DFT results

compound; symmetry; system; theory; remark; result
Rb2Th2S5; Cmce; -; r2SCAN+rVV10 shifted to the HSE06 gap; -; "refractive index at 589 nm (along a) 2.32; refractive index at 589 nm (along b) 2.62; refractive index at 589 nm (along c) 2.62"
BaCu2Zn3; P6/mmm; -; DFT (r2SCAN); -; "width of hyperbolic range 0.00 eV; mean interband ε2 from 800 to 2500 nm 35"
BaCeTcN4; P21/m, no. 11; -; DFT (r2SCAN); -; distance to the next valence band of its spin 1.97 eV
Rb2MoF7; Pmn21, no. 31; -; hybrid DFT (HSE06); -; calculated least direct gap 2.25 eV
(N2H6)2(N2H5)2(P6O18); P-1; -; r2SCAN+rVV10; -; mean electron mass 0.73 electron masses
ZrFeIrAl; F-43m; -; DFT (r2SCAN); -; "bulk over shear modulus 1.75; longitudinal sound speed 5.93 km/s; transverse sound speed 3.38 km/s; mean sound speed 3.75 km/s; Debye temperature 455 K; minimum lattice thermal conductivity 1.2 W/(m K)"
ScTaRuRh; F-43m; -; DFT (r2SCAN); -; "mean Bader basin volume (Sc) 9.4 Å³; mean Bader basin volume (Ta) 14.7 Å³; mean Bader basin volume (Ru) 20.2 Å³; mean Bader basin volume (Rh) 19.7 Å³"
Sc2Zn; Pnma, no. 62; -; DFT (r2SCAN); -; "plasma frequency 1.63 eV; rms Fermi velocity 2.40 ×10⁵ m/s; resistivity times mean free path 48.6 ×10⁻¹⁶ Ω m²; lowest plasma frequency 1.40 eV; highest plasma frequency 1.89 eV; resistivity times mean free path along best axis 34.1 ×10⁻¹⁶ Ω m²"
Sc3CoRu2Sn3; P-62m, no. 189; 99Ru Mössbauer spectrum; DFT (r2SCAN); -; "isomer shift against Ru metal (Ru) -0.27 mm/s; quadrupole coupling (Ru) 0.56 mm/s; field gradient Vzz (Ru) 7.25 ×10²¹ V/m²; field gradient's asymmetry (Ru) 0.00"
tetragonal lithium iodate; -; -; r2SCAN shifted to the HSE06 gap; -; "onset of direct absorption at 1 per μm 5.32 eV; calculated onset above band gap 0.12 eV; onset of direct absorption at 10 per μm 5.49 eV; direct absorption at 589 nm 0.00 per μm; efficiency of an ideal solar cell 0.5 μm thick by direct absorption 0.0 %"
Zr3BiN; Cmcm, no. 63; -; DFT (r2SCAN); metallic, and in good metals electrons carry most of the heat; "bulk over shear modulus 2.45; longitudinal sound speed 4.82 km/s; transverse sound speed 2.48 km/s; mean sound speed 2.78 km/s; Debye temperature 310 K; minimum lattice thermal conductivity 0.77 W/(m K)"
CsMnScCl6; P312; -; r2SCAN+U+rVV10; -; "electron density of states mass 6.8 m_e; effective density of conduction states at 300 K 4.4e+20 per cm³; distance to the next conduction band of its spin 0.02 eV; distance to the conduction bottom of the other spin 0.05 eV; hole mass 11 m_e; hole density of states mass 10 m_e"